Calculated properties

According to v2-sregTM, HfTiAg [P4/nmm] has a mean density of states in a window of roughly ±0.2 eV centred on E$_{F}$ of 1.018 states/eV per atom. At the r²SCAN level, In$_{7}$NP$_{6}$ [R3m] shows a calculated E$_{gap}$ of 0.0 eV. At the rVV10 level, C$_{4}$H$_{8}$N$_{10}$O$_{8}$ [P$\bar{1}$] (biaxial ε$_{∥}$ = +1.6%, (010) plane) (remark: doubtful) shows an electron effective mass of 4.46 m₀. According to LDA, PuMg$_{2}$ [Fd$\bar{3}$m] has a net magnetic moment μ of 2.0 μB/atom. According to PBEsol, Lu$_{4}$CSe$_{3}$ [Cmmm] has a mean density of states in a window of roughly ±0.2 eV centred on E$_{F}$ of 0.284 states/eV per atom. According to MS0, AlSBr [P3m1] has a calculated minimum direct energy gap of 3.453 eV. At the r2SCAN+rVV10 level, Ti$_{5}$CuNi$_{2}$ [I4/mmm] shows a volume per atom of 14 A^3/atom. At the r2SCAN-L level, Hf$_{4}$TaSe$_{5}$Te$_{5}$ [P3m1] shows a calculated E$_{gap}$ of 0.0 eV. According to PBEsol, Mg$_{3}$Al$_{2}$P$_{4}$ [C2/c] has an electron effective mass of 0.33 m₀. At the PET-OMat-S (machine-learned potential) level, chalcopyrite cadmium silicon arsenide (biaxial ε$_{∥}$ = -1.5%, (100) plane) shows a volume per atom of 24 A^3/atom. According to PBEsol, MgCu$_{3}$S$_{2}$TeSe [Pm] has a ΔH$_{f}$ of -0.3 eV/atom. At the HSE06 level, TiAg$_{2}$Al [Fm$\bar{3}$m] shows a calculated E$_{gap}$ of 0.0 eV. According to rSCAN, silicon (Si) [C2/m] (biaxial ε$_{∥}$ = +1.2%, (010) plane) has a hole effective mass m$_{h}$* harmonically averaged over directions of 0.242 m₀. In experiments on unstrained Si (phase not stated), the hole mass is 0.16 m_e (lowest hole mass). At the AM05 level, PbMgS$_{2}$ [P3m1] (at 8 gigapascals) shows a hole effective mass m$_{h}$* harmonically averaged over directions of 0.526 m₀. At the r²SCAN level, MnCo$_{3}$Te$_{2}$Se$_{2}$ [Cmm2] (remark: doubtful) shows a volume per atom of 22 A^3/atom. According to r²SCAN, LiNbO3-type TiMnO$_{3}$ (at 2.5 gigapascals) has a net magnetic moment μ of 0.0 μB/atom.